Simulation summary

Calculations on orthorhombic Au10Zn2Bi (Fmmm, #69) with r²SCAN yield an absolute value of the nuclear quadrupole coupling constant of bismuth of 229 MHz and a highest nuclear quadrupole resonance frequency of bismuth of 36.1 MHz.

With r²SCAN, we obtain for orthorhombic CuZnSe2 (Pmn2_1, #31) a plasma frequency of 3.15 eV, a v_F,rms of 3.50 ×10⁵ m/s, an electrical resistivity times electron MFP of 19.4 ×10⁻¹⁶ Ω m², a minimum plasma frequency of 2.73 eV, a plasma frequency along the direction where it is highest of 3.73 eV and a ρλ product along the best axis of 14.3 ×10⁻¹⁶ Ω m².

With r2SCAN+rVV10, we obtain for Li2Pb3NpSe6 (C2/m) an abs(m_spin) on Np (SOC) of 2.92 Bohr magnetons.

With r2SCAN+rVV10, we obtain for orthorhombic BaAu2InS4 (I222, #23) a cell volume per atom of 24 Å3/atom.

With r²SCAN, we obtain for monoclinic PdPtAu2Sn6 (P2_1/c, #14) a zz component of the Pd electric-field-gradient tensor in its principal axis system of 2.18 ×10²¹ V/m², a palladium electric field gradient (EFG) asymmetry parameter of 0.67, an absolute value of the nuclear quadrupole coupling constant of palladium of 34.7 MHz and a highest nuclear quadrupole resonance frequency of palladium of 9.71 MHz.

With r2SCAN+U, we obtain for Na2NiF5 (C2/c) a formation energy relative to the convex hull of 9 meV atom⁻¹ and a ρ of 3.30 g/cc.

With r2SCAN+rVV10, we obtain for triclinic Nb2F13 (P-1, #2) a Nb 4d orbital occupancy per atom of 2.2, an occupied Nb 4d band centre relative to the VBM of -3.96 eV, a F 2p orbital occupancy per atom of 5.3 and an occupied F 2p band centre relative to the VBM of -2.51 eV.

Calculations on monoclinic Na2Ru2O7 (C2/m, #12) with r²SCAN yield a magnetic moment per atom of 0.0 μ_B/atom.

With r2SCAN+rVV10 shifted to the HSE06 gap, we obtain for tetragonal Ba8AgAs5 (I-4, #82) a refractive index at 589 nm (E ⊥ c) of 3.79 and a refractive index along the c axis at 589 nm of 3.42.

With r2SCAN+SOC, we obtain for monoclinic Tl2AgPaS4 (P2/m, #10) a valence-band spin splitting Δ_v of 0.00 meV, a valence-band spin-splitting strength α_v of 0.00 eV Å, a CB spin splitting of 0.00 meV and a k-linear conduction-band spin-splitting coefficient of 0.00 eV Å.

Calculations on monoclinic AgGeTaO5 (C2/c, #15) with r2SCAN+SOC yield a r2SCAN band gap with spin-orbit coupling of 2.62 eV.

Calculations on Mg2GaAl (P21/m) with r²SCAN yield a cell volume per atom of 20 Å3/atom.

With r²SCAN, we obtain for delta-Y2Si2O7 (Pnma, #62) an electron effective mass m* of 0.49 mₑ.

Calculations on hexagonal VNiP (P-62m, #189) with r²SCAN yield a Ni–P nearest-neighbor distance of 2.21 angstrom and a V–P nearest-neighbor distance of 2.39 angstrom.

With r²SCAN, we obtain for rhombohedral BaLa2Mg2In2 (R-3m, #166) a zz component of the In electric-field-gradient tensor in its principal axis system of -1.17 ×10²¹ V/m², an indium electric field gradient (EFG) asymmetry parameter of 0.00, an absolute value of the nuclear quadrupole coupling constant of indium of 21.9 MHz and a highest nuclear quadrupole resonance frequency of indium of 3.65 MHz.

Calculations on monoclinic Y4RuGa (C2/c, #15) with r²SCAN yield a volume dependence of the magnetic moment, ∂ln m/∂ln V of 5.74 and a bulk modulus B of 48.2 GPa.